* aluminium nitride (AlN), S-Hf pair (S_N–Hf_Al), charge 0, spin 1, about C3v symmetry, nucleus: N with 4 Al at 1.93 to 1.96 Å and 1 Hf at 2.45 Å, 2.45 Å from the atom with the most spin: HSE06 net p spin on the atom (in its PAW sphere) 0.006 electrons